Computed values

Calculations on the (100) surface of AlGaN2 (space group Pna21) (d_slab = 8.2 Å) with LAK yield an EA of 3.23 eV. Calculations on a 2D sheet of TlCaI3 (space group P21/m) (1 layer thick) with HSE06 yield an EA of 2.40 eV. Calculations on a 2D sheet of Zr2HfS3Se3 (space group R3) (1 layer thick) with r2SCAN+rVV10 (remark: doubtful) yield an EA of 5.14 eV. With r2SCAN+rVV10, we obtain for the (100) surface of V3Sc2O8 (space group C2/m) (d_slab = 9.9 Å) an EA of 1.32 eV. Calculations on a (11-20) surface slab of HgMgI2 (about 8 Å thick, orientation given in the ordered crystal's axes, with bromine in place of the outermost iodine) with rMS-RPBEl yield an EA of 2.68 eV. Calculations on a neutral S-on-Se antisite (site 5 of 5) in a sheet of TiSn4S5Se5 (30-atom cell) with HISS yield an EA of 5.49 eV. With PBEsol, we obtain for the (110) surface of SrBaTe2 (space group P4/mmm) (d_slab = 6.8 Å) an EA of 2.67 eV. With HSE12s+SOC, we obtain for the (11-20) surface of SnPbO3 (space group R-3) (d_slab = 8.2 Å) an EA of 3.22 eV. With HSE06, we obtain for a neutral vacancy on the selenium sublattice in a sheet of TeSe2 (supercell of 36 atoms) (remark: doubtful: the cells may differ in a second way, such as a distortion that only some of them made, so their differences needn't come from the stated change) an EA of 4.48 eV. Calculations on the (100) surface of CrBO4 (space group I-4) (d_slab = 4.6 Å) with r2SCAN yield an EA of 6.70 eV. With r2SCAN, we obtain for the (100) surface of BiMgS2Br (space group C2/m) (d_slab = 6.3 Å) an EA of 3.90 eV. With PBEsol, we obtain for the (100) surface of TaNa2CsS4 (space group I-42m) (d_slab = 7.2 Å) an EA of 3.26 eV. With r2SCAN+D4+SOC, we obtain for the (010) surface of Ga2InP2Sb (space group Cm) (d_slab = 6.2 Å) an EA of 4.68 eV. Calculations on the (010) surface of TlF3 (space group Pnma) (d_slab = 10.6 Å) with vdW-DF-cx yield an EA of 7.73 eV. With r2SCAN, we obtain for the (110) surface of chalcopyrite-ordered Ga2AsSb (d_slab = 6.3 Å) an EA of 4.69 eV. With r2SCAN+D3(BJ), we obtain for the (10-10) surface of PbCs2Cl6 (space group P-3m1) (d_slab = 18.9 Å) an EA of 4.78 eV. Calculations on a 2D sheet of YBr3 (space group R-3) (1 layer thick) with rVV10 yield an EA of 3.63 eV. With mTASK, we obtain for the (100) surface of MgHgZnS3 (space group Imm2) (7.9 Å film) an EA of 3.20 eV. With r2SCAN, we obtain for the (100) surface of Zn3SSeTe (space group Imm2) (d_slab = 4.0 Å) an EA of 3.09 eV. With HISS, we obtain for the (001) surface of HfEuS3 (space group Pnma) (d_slab = 12.9 Å) (remark: doubtful: this k-mesh is coarse for a metal) an EA of 3.98 eV. With PBEsol, we obtain for the (100) surface of ZnAgPS4 (space group I-4) (d_slab = 14.2 Å) an EA of 3.73 eV. With HSE06, we obtain for the (11-20) surface of Al4InAsSb4 (space group R3m) (d_slab = 8.7 Å) an EA of 3.91 eV. Calculations on a 2D sheet of Sb2S3 with HSE03 yield an EA of 3.99 eV. With LDA, we obtain for a 2D sheet of HfSSe (space group C2/m) (2 ML) an EA of 5.39 eV. With r2SCAN, we obtain for the (11-20) surface of NiNaO6I (space group P312) (d_slab = 9.9 Å) an EA of 6.33 eV. Calculations on the (110) surface of NbScO4 (space group C2/m) (d_slab = 11.1 Å) with MS-B86bl yield an EA of 3.01 eV. Calculations on the (110) surface of BaYAgSe3 (space group Cmcm) (12.1 Å film) with r2SCAN+rVV10 yield an EA of 3.10 eV. With HSE06, we obtain for the (100) surface of SnAg2Te3 (space group Cmc21) (d_slab = 20.2 Å) an EA of 4.29 eV. Calculations on the (100) surface of ST12 Ge (14.8 Å slab, dangling bonds saturated with H) with rMS-RPBEl yield an EA of 3.72 eV. Calculations on the (100) surface of Al2BAs3 (space group I-4m2) (9.4 Å film) with SCAN+rVV10 yield an EA of 4.88 eV. Calculations on a 2D sheet of Zr3Se4Te2 (space group C2/m) (2 ML) with HSE06+D3(BJ) yield an EA of 4.96 eV. With PBEsol, we obtain for the (100) surface of AlNaSe2 (space group I4/mcm) (d_slab = 15.1 Å) an EA of 3.71 eV.